First-principles data

crystal; space group; case; method; remark; result
Hf2Ti3N5; No. 12; carbon on the nitrogen site (C_{N}) (site 1 of 3), on 1 of 15 sublattice sites; GGA-PBEsol; -; "lattice parameter a 10.15 angstrom; lattice parameter b 3.077 angstrom; unit cell dimension c 7.533 angstrom; average distance from the impurity site to the 6 nearest atoms 2.146 angstrom; volumetric strain based on volume per atom 0.386 %"
Cr12CdHgGe2; No. 202; -; PET-OMat-S (machine-learned potential); -; formation energy from the elements 0.26 eV atom⁻¹
CdI2-type SnSe2; -; 2D form, 3-layer-thick film; r2SCAN+rVV10; -; IP 6.25 eV
spinel Sc2ZnS4; -; neutral interstitial scandium (Sc_{i}), 28-atom supercell; GGA-PBE; doubtful; "total magnetization of the cell 0.226 μ_B; largest atomic spin magnetic moment 0.038 μ_B"